r²SCAN gives TlCrO<sub>2</sub> in R-3m, rhombohedral a density of 9.10 g/cm³, an energy above competing phases of 109 meV/atom, a cohesive energy of 4.48 eV/atom and a states at Fermi level of 0.31 per eV per atom.
r²SCAN predicts that Nb<sub>2</sub>Pb<sub>2</sub>C in P-3m1, trigonal has a bulk modulus of 55 GPa.